Calculated properties

* rock-salt MgO (100) covered by cubic HoTl (100): r2SCAN+rVV10 shortest film–substrate distance 2.41 Å, interface dipole Δ 2.42 eV
* orthorhombic MgB7 (011) covered by cubic FeSi (110): r2SCAN+rVV10 work of separation 3.21 J m-2, shortest film–substrate distance 1.95 Å, interface dipole Δ 0.259 eV
* rocksaline MgMoN2 (10-10) covered by rock-salt MgO (100), lattice match 4: r2SCAN+rVV10 work of separation 0.943 J m-2, shortest film–substrate distance 2.22 Å, interface dipole Δ -1.69 eV
* AlGaN (Al content 75%)/InAlN (In content 25%) heterojunction, coherently strained to (10−10)-oriented In0.25Al0.75N: HSE06 + spin-orbit coupling calculated bandgap of Al0.75Ga0.25N 4.49 eV